crystal	system	functional	remark	result
substitutional carbon (C_O) with additional hydrogen near the a-Al2O3/a-InGaZnO4 heterointerface	6.9 Å into the amorphous InGaZnO4 from interface 1	TASK	one site in one model; one charge is only metastable; the glass itself may hold the carrier; includes a wider rearrangement of the stack; an unsure charge correction; its depth differs with its charge; the same calculation in HSE06 missed its lab check	transition level above valence band of amorphous InGaZnO4 (+5/+4) 2.52 eV
N_O near the a-SiO2/a-InGaZnO4 interface	1.3 Å into the amorphous InGaZnO4 from interface 1, at a site bonded to 1 Ga + 2 In	TASK	one site in one model; a metastable level in HSE06; includes a wider rearrangement of the stack; not converged with the cell's size; the same calculation in HSE06 missed its lab check	transition level above valence band of amorphous InGaZnO4 (+3/+2) 1.26 eV